Computed values

compound; system; theory; remark; net Ru loading per cycle at T = 200 °C [atoms/nm²]; net Ru loading per cycle at T = 300 °C [atoms/nm²]
thermal ALD of Ru on Ru(10-11) from alternating pulses of (EtCp)2Ru and HCOOH; doses: 10 Pa for 2 s then 100 Pa for 10 s, with 5 s purges; a mean-field microkinetic model on r2SCAN+rVV10//rev-vdW-DF2 (worse than guessing on published processes); "this model missed its lab check; the model has no sink for the precursor's carbon, so any that stays limits growth; no growth of Ru, with solid C favoured; that may be false, as this functional puts deposition too far uphill"; 0.00; 0.0062